r²SCAN gives ScHf2ZrAs4 (P2/m) a worst-axis resistivity scaling figure of merit ρ0 × λ of 15.1 ×10⁻¹⁶ Ω m².